According to r²SCAN+rVV10, AsH3 adsorbed on amorphous SiO2 surface bearing 4.1 OH groups per nm² (1.45 nm² supercell) (remark: one patch of a glass that a learned potential made; the slab has a lower form) has a supercell dipole moment change due to adsorption, positive when the positive end points to the vacuum of 0.02 e Å, a zero-point energy correction to the adsorption energy of 0.05 eV and an entropy change on adsorption (harmonic approximation, 250 °C, 1 bar) of -123 J/(mol K).
According to rev-vdW-DF2, *HCOOH → *COOH + *H on Mo(110) predosed with chlorine to 5.3 atoms nm⁻² (surface cell area 1.12 nm²) (remark: this method missed its lab check on clean surfaces' barriers; the barrier may be too high, as the path starts above the reactants' lowest state; the layer rearranges into a higher form than its reference, and a lower one may exist; any barrier to entering the layer is left out) has an E_TS relative to the gas-phase reactant of -0.69 eV.
At the transition-state theory on CCSD(T)//PBE0-D3(BJ) level, the gas-phase reaction AlCl2(NMe2) → AlHCl2 + MeN=CH2 (remark: not checked against measurements; the saddle lies below the separated products) shows a log10 k∞ (s⁻¹) at 200 °C of -5.3, a log10 k∞ (s⁻¹) at 300 °C of -2.0 and a log10 k∞ (s⁻¹) at 400 °C of 0.3.
At the ωB97X-D3(BJ) level, gaseous Al(OH)3 (name: trihydroxoaluminium) shows an Al(center)–O(ligand) distance of 1.693 Å and an O–Al–O interatomic angle of 120 deg.
According to HISS, O interstitial in amorphous In-Ga-Zn-O (In:Ga:Zn = 4:2:3) (at a site where it rests at charge 0 as a peroxide ion, with O bonded to In at 2.12 Å, In at 2.20 Å, In at 2.55 Å, and O bonded to Zn at 1.94 Å, In at 2.18 Å, Ga at 2.23 Å, Fermi level at the conduction band minimum, against ½O2) (remark: a learned potential made the glass; not checked against measurements, and a related check on crystals missed; one site in one model) has an energy required to form the defect in charge state 0 of 0.66 eV.
At the ωB97M-V/SMD//B3LYP-D4 level, the intermediate in the aqueous cleavage of the Si-H bond of Si(OSiH3)3-H (a cluster model of silicon's native oxide) by water (helped by HF) (3 further explicit waters, etchant at 1 mol/L, associative path; at this point: adduct) shows a Si-H WBO (bond to leaving group) of 0.80, a charge of the central Si in Knizia's intrinsic atomic orbital scheme of 1.61 e and a leaving-hydrogen IAO charge of -0.24 e.
At the optB88-vdW//rev-vdW-DF2 level, Co(CO)2 adsorbed on Co/Si-terminated CoSi2(110) (remark: the same calculation in rev-vdW-DF2 missed its lab check; some starts fell apart, so it may be short-lived) shows a formation energy w.r.t. Co(s) + CH4(g) + H2O(g) + H2(g) of 2.24 eV.
According to r²SCAN + spin-orbit coupling + Boltzmann transport with a constant relaxation time, In9Pt13 (C2/m) (crystal structure from r²SCAN, cell edges b, c, a in order of increasing length) (remark: the same calculation in r2SCAN missed its lab check on Hall coefficients for a constant mean free path; the mean Hall coefficient's sign depends on the scattering that is assumed) has a direction-averaged ordinary low-field Hall coefficient R_H at 295 K (negative for electrons) of 0.838 ×10⁻¹⁰ m³/C.
According to r²SCAN + spin-orbit coupling + a Boltzmann size-effect model, MnP-type palladium monosilicide (Pnma) (orientation-averaged, single crystal, diffuse surface scattering (p = 0)) (remark: not checked against measurements; its bulk resistivity comes from a calculation that missed its lab check) has a ρ(295 K) of a square wire, w = h = 5 nm of 44.1 μΩ-cm, a ρ(295 K) of a square wire, w = h = 10 nm of 29.5 μΩ-cm, a ρ(295 K) of a square wire, w = h = 20 nm of 22.1 μΩ-cm and a ρ(295 K) of a square wire, w = h = 50 nm of 17.9 μΩ-cm.
At the r²SCAN-D4//ωB97X-D3(BJ) level, the gas-phase dissociation SiMe3(acac) → SiMe3 + acac (acac: acetylacetonato) (remark: not checked against measurements) shows a bond dissociation energy (BDE) at 0 K of 3.95 eV.
According to transition-state theory with Eckart tunneling on ωB97M-V//ωB97X-D3(BJ), Ni(CH2CHCH2)2 + Si2H6 → NiH(CH2CHCH2) + CH2CHCH2SiH2SiH3 (gas-phase ligand exchange) (remark: not checked against measurements) has a log₁₀ of the second-order rate constant (cm³ molecule⁻¹ s⁻¹) in the infinite-pressure limit at 100 °C of -25.6, a log₁₀ of the second-order rate constant (cm³ molecule⁻¹ s⁻¹) in the infinite-pressure limit at 200 °C of -22.2, a log₁₀ of the second-order rate constant (cm³ molecule⁻¹ s⁻¹) in the infinite-pressure limit at 300 °C of -20.7 and a log₁₀ of the second-order rate constant (cm³ molecule⁻¹ s⁻¹) in the infinite-pressure limit at 400 °C of -19.8.
At the ωB97M-V//PBE0-D3(BJ) level, the gas-phase reaction Ga(OtBu)3 + H2O → Ga(OH)(OtBu)2 + tBuOH (remark: not checked against measurements) shows a heat of reaction at 298 K (ΔH, negative if exothermic) of 6.2 kJ mol⁻¹, a Gibbs energy change on reaction at 298 K and 1 bar of -8 kJ mol⁻¹, a Gibbs energy change on reaction at 500 K and 1 bar of -19 kJ mol⁻¹ and a Gibbs energy change on reaction at 700 K and 1 bar of -31 kJ mol⁻¹.
At the binary-encounter-Bethe (BEB) theory on Hartree-Fock orbitals with an ωB97M-V threshold level, gaseous MoF2Cl4 (name: tetrachlorodifluoromolybdenum) (remark: not checked against measurements; Hartree-Fock's electronic state may differ from DFT's) shows an electron-impact TICS at 100 eV of 16.3 Å², an electron-impact TICS at 200 eV of 13.4 Å², an electron-impact TICS at 500 eV of 8.09 Å² and an electron-impact TICS at 1000 eV of 4.97 Å².
At the HSE06 on r²SCAN geometries level, a Ga atom (bonded to 4 O; 3.62 Å from the defect) at an O vacancy (charge +2; the missing O was bonded to 2 Ga and 2 Zn; nearest metals Ga at 2.1 Å, Zn at 2.4 Å, Zn at 2.8 Å, Ga at 3.0 Å and Zn at 3.4 Å) in amorphous ternary oxide containing gallium and zinc in a mole ratio of 1 to 2 (remark: such values missed their lab check; a learned potential made the glass; includes a lasting rearrangement of the glass) shows a nuclear quadrupole coupling constant C_Q of ⁷¹Ga of 23.5 MHz.
At the HSE06 on r²SCAN geometries level, an O atom (of a hydroxyl; neighbours Ga at 2.09 Å (which has 5 O), In at 2.22 Å (6 O), Ga at 2.30 Å (5 O); H at 0.978 Å; 0.98 Å from the defect) at interstitial H (charge -1; as a hydroxyl; nearest metals Ga at 2.5 Å, In at 2.6 Å, Ga at 2.6 Å, In at 2.8 Å and Ga at 2.9 Å) in amorphous ternary oxide containing indium and gallium in a mole ratio of 1 to 2 (remark: such values missed their lab check; a learned potential made the glass; metals trap two of the electrons, and in HSE06 such forms are almost never as stable as charge +1; includes a lasting rearrangement of the glass) shows a ¹⁷O quadrupole coupling constant (C_Q) of -4.68 MHz and an EFG asymmetry parameter η of 0.79.
According to r2SCAN, interstitial O near the a-Al2O3/a-InGaZn4O7 interface (7.0 Å into the amorphous InGaZn4O7 from interface 2, bonded to 1 In + 3 Zn at charge +2, bonded to 1 Ga + 2 In + 1 Zn at charge -2) (remark: one site in one model; a metastable level in HSE06; the glass itself may hold the carrier; the defect moves or rebonds away from this site; the same calculation in HSE06 missed its lab check) has a thermodynamic transition level ε(0/-1) relative to the valence band maximum of amorphous InGaZn4O7 of 0.73 eV.
According to r²SCAN on r²SCAN+rVV10 geometries, a Cl atom (in AlCl3; bonded to Al, and to Ti of the surface; one of 3 alike) of reacted AlCl3 (inserted into a surface bond) on bare C54-TiSi2(001) (coverage 0.64 per nm²) (remark: the thin slab distorts; the surface is metastable, as it has a lower form; other products may be lower) has an atoms-in-molecules (AIM) charge on Cl in the ground state of -0.78 e, a Bader charge of Cl with the core hole (hole charge included) of -0.09 e, an increase in the adsorbate's Bader electron population with the core hole (an overestimate of the charge transfer) of 0.47 and an initial-state ΔBE(Cl 2p3/2) range across like atoms (max − min) of 0.15 eV.
At the r²SCAN on HSE06 geometries level, the Al-F pair (Al_Hf–F_O) in monoclinic hafnium oxide (P2_1/c) (charge +1, spin 1/2, on the O site with 3 Hf at a mean 2.08 Å, about C1 symmetry, nucleus: Hf with 6 O at 2.02 to 2.23 Å and 1 F at 2.21 Å, 2.19 Å from the atom with the most spin) (remark: a lower, rearranged state exists) shows a site spin magnetisation (Voronoi-cell integration) of -0.006 electrons.
According to r2SCAN, an In atom (bonded to 5 O; 3.98 Å from the defect) at an O vacancy holding one H (charge +1; as H on metal; the missing O was bonded to 2 In, 1 Ga and 1 Zn; nearest metals Zn at 2.1 Å, Ga at 2.2 Å, In at 2.6 Å, In at 2.7 Å and Ga at 3.3 Å) in low-density amorphous InGaZnO4 (4.75 g/cm³) (remark: such values missed their lab check, which had only other elements; a learned potential made the glass) has a C_Q(¹¹⁵In) of 218 MHz and an EFG asymmetry parameter η of 0.86.
At the LAK on r²SCAN geometries level, a Ga atom (neighbours O at 1.81, 1.81, 1.86 and 1.92 Å; nearest metal Zn at 2.95 Å; 4.54 Å from the defect) at an O vacancy (charge +1; the missing O was bonded to 2 Ga and 1 Zn; nearest metals Ga at 1.7 Å, Ga at 1.9 Å, Zn at 2.6 Å, Zn at 2.8 Å and Ga at 3.3 Å) in amorphous ternary oxide containing gallium and zinc in a mole ratio of 1 to 1 (remark: not checked against measurements; a learned potential made the glass; it may ionize in a larger cell; the isotropic part lacks core polarization; this form is never the stable one in HSE06) shows an A_iso(⁶⁹Ga) of 84.0 MHz, a ⁶⁹Ga principal HFCC (smallest in magnitude) of 80.0 MHz, a ⁶⁹Ga hyperfine tensor eigenvalue of second-largest magnitude of 80.0 MHz and a principal ⁶⁹Ga hyperfine coupling constant of largest magnitude of 92.0 MHz.
At the rev-vdW-DF2 level, C2H5* → CH3* + CH2* on Hf/N-terminated HfN(100) shows a TS bond distance of the cleaving C–C bond of 2.16 Å, an imaginary frequency of the transition state (magnitude, rigid slab) of 521 cm-1, a Bader charge on the adsorbate in the transition state (net) of -0.92 e and a zero-point energy contribution to the forward activation barrier of -0.10 eV.
According to rev-vdW-DF2//r²SCAN+rVV10, Mo(CO)6 adsorbed on a full inhibitor layer of pyridine (bound by pyridine → C5H4N* + ½ H2; 4.7 per nm²) on W(110) (clean surface) (1.48 nm² supercell) (remark: not checked against measurements) has an adsorption energy for molecular (undissociated) adsorption, negative if favourable of -0.33 eV.
According to r²SCAN+rVV10, Ruddlesden-Popper Sr4Ti3O10 ((001) film at +0.5% biaxial strain, space group I4/mmm) (remark: not checked against measurements) has a CN_eff(Ti) of 6, a maximum deviation of titanium from its ideal crystallographic position of 0.05 Å and a maximum deviation of oxygen from its ideal crystallographic position of 0.06 Å.
At the LAK on r²SCAN geometries level, an In atom (bonded to 5 O; to 6 O without the defect; 2.64 Å from the defect) at an O vacancy (charge 0; the missing O was bonded to 3 In; nearest metals In at 1.5 Å, In at 1.9 Å, In at 2.6 Å, In at 3.0 Å and In at 3.5 Å) in In-Ga-Zn oxide (amorphous, 10:1:1 metal atomic ratio) (remark: such values missed their lab check, which had only other elements; a learned potential made the glass) shows a C_Q(¹¹⁵In) of 249 MHz.
At the HSE06 level, an Al atom occupying a Si lattice site (Al_Si) in sinoite (disilicon dinitride oxide) (μ_tot(q = +1) = 2 μB, μ_tot(q = 0) = 1 μB) (remark: such values missed their lab check) shows a ħω_eff, charge state q = +1, along the +1/0 configuration coordinate of 54 meV, a reorganisation energy λ for q = 0, starting at the q = +1 equilibrium geometry of 0.92 eV, a Huang–Rhys factor S for relaxation in charge state 0 from the geometry of charge state +1 of 12 and a ħω_eff, charge state q = 0, along the +1/0 configuration coordinate of 66 meV.
According to r²SCAN on HSE06 geometries, the Ga-Fe pair (Ga_Si–Fe_i) in diamond cubic silicon (Fd-3m) (charge +1, spin 2, about Cs symmetry, nucleus: Si with 4 Si at 2.35 to 2.42 Å and 1 Fe at 2.46 Å, 2.46 Å from the atom with the most spin, mean of 2 alike) has a site spin magnetisation (Voronoi-cell integration) of 0.058 electrons.
According to ωB97M-V//ωB97X-D3(BJ), the gas-phase dissociative ionization e⁻ + AlH(iPr) → AlH⁺ + iPr + 2 e⁻ (remark: not checked against measurements) has a thermochemical threshold E_th(0 K) of 9.58 eV.
According to r2SCAN, slip by 1/2[1-10] on (111) in BN (F-43m) (in the shuffle set, under 3% tensile strain along the plane's normal, counting the work against that constant stress) (remark: not checked against measurements; the crystal is soft or unstable, so it depends on the cell's height) has a γ_usf with in-plane atomic positions held fixed and relaxation along the plane normal of 6402 mJ/m², a fractional slip displacement at the energy maximum, relaxed only along the plane normal of 0.5 and a τ_max (relaxed only along the normal) of 83.39 GPa.
According to r²SCAN-D4//PBE0-D3(BJ), the gas-phase reaction BH2OCH(CH2N(CH3)2)(CH3) → BH2OCH(CH2NCH3)(CH3) + CH3 (remark: not checked against measurements) has a ΔH_rxn at 298 K of 245.5 kJ mol⁻¹.
According to rev-vdW-DF2, SiFI3/PtSi(011), Si-terminated, axes b < a < c (remark: this method missed its lab check on binding energies; a pose with a barely broken bond is lower; some starts fell apart, so it may be short-lived) has a harmonic Gibbs free energy of adsorption at 10 Pa and 200 °C of 0.72 eV, a harmonic Gibbs free energy of adsorption at 10 Pa and 300 °C of 0.99 eV and a harmonic Gibbs free energy of adsorption at 10 Pa and 400 °C of 1.25 eV.
At the rev-vdW-DF2 on r²SCAN+rVV10 geometries level, single hafnium adatom on suspended monolayer PtS2 (1T polytype) without defects (remark: the same calculation in r2SCAN+rVV10 missed its lab check) shows a maximum binding energy over all sites, relative to the free atom (positive = bound) of 8.05 eV and an E_TS (through-sheet penetration, free atom = 0) of -5.15 eV.
According to a collision-limit estimate on PBE0-D3(BJ), the gas-phase reaction TiCpCl3 → TiCpCl2 + Cl (remark: not checked against measurements) has an upper bound on log10(k∞/s⁻¹) at 200 °C of -19.7, an upper bound on log10(k∞/s⁻¹) at 300 °C of -13.1 and an upper bound on log10(k∞/s⁻¹) at 400 °C of -8.5.